DFT results

crystal, case, functional, remark, "log10 of net reaction events per site per second at 150 °C, disregarding competing reactions", "log10 of net reaction events per site per second at 250 °C, disregarding competing reactions", "log10 of net reaction events per site per second at 350 °C, disregarding competing reactions"
amorphous SiO2 with 4.1 OH per nm², "reaction O-H* + HfCp(NMe2)3 → O-Hf(C5H5)(NMe2)2* + HNMe2 (HfCp(NMe2)3 = (cyclopentadienyl)tris(dimethylamido)hafnium) at a full inhibitor layer of acetic acid (bound by AcOH + OH* → C2H3O2* + H2O; 3.4 per nm²), less one molecule per cell,, 1.45 nm² cell, gas at 10 Pa", transition-state theory on ωB97M-V//r2SCAN+rVV10, "not checked against measurements; from a constrained structure, not a true saddle; one patch of a glass that a learned potential made; the slab has a lower form; with estimated vibrations", -1.6, -2.3, -2.7